Computed values

rev-vdW-DF2 gives In2AlGaSe6 in R3m (+0.75% uniaxial strain along [11-20]) a directionally averaged hole effective mass (harmonic mean) of 0.680 m_e, an E(ε) − E(0) of 0.303 meV atom⁻¹ and a uniaxial stress (tension positive) of 0.522 GPa. rev-vdW-DF2 predicts that Hf2VSe4Te2 in C2/m has a net magnetization of 0.16 μB/atom. PET-MAD-S 1.6 (machine-learned potential) predicts that ordered TaSi1.5Ge1.5C in R3m has a volume of 16.6 Å³ per atom. DFT-HSE06 predicts that Cu2MgSnSTe3 in Cm has a calculated energy gap of 0.96 eV. DFT-HSE06 predicts that LaNbB4 in P6/mmm has a volume of 11.1 Å³ per atom. optB88-vdW predicts that MgLaYAl in P4/nmm has a calculated energy gap of 0.00 eV. SevenNet-0 (machine-learned potential) predicts that Sr3CdO4 in Pm-3m has a volume of 16.6 Å³ per atom. DFT-r2SCAN gives Y2Sc3GaN6 in P4mm (at 5 GPa) a volume of 12.1 Å³ per atom.